Simulation summary

formula & space group & theory & mean electron effective mass [m_e] \\
\hline
SrCaHfSnO6 & F-43m & DFT-r2SCAN & 0.38 \\
KAu(IO3)4 & C2 & DFT-r2SCAN & 6.50 \\
BiK2Cs & Fm-3m, No. 225 & r2SCAN+rVV10 & 0.14 \\
MnZnY2O6 & P2_1/c, No. 14 & r2SCAN+U & 2.10 \\
In4CdSb4Se & R3m, No. 160 & HSE06+SOC & 0.03 \\
Cu3Ba6N5 & P4_2mc, No. 105 & DFT-r2SCAN & 0.80 \\
VTiO4 & P2_1/c, No. 14 & r2SCAN+U & 4.00 \\
MnSbO6P & Pbcn, No. 60 & r2SCAN+U & 0.50 \\
lithium tetrachloroaurate & C2/c, No. 15 & DFT-r2SCAN & 3.20 \\
GdS2Br2 & P-1, No. 2 & r2SCAN+rVV10 & 8.50 \\
KSiSe3 & P-1, No. 2 & r2SCAN+rVV10 & 0.86 \\
C16H12O10 & P-1, No. 2 & r2SCAN+rVV10 & 11.00 \\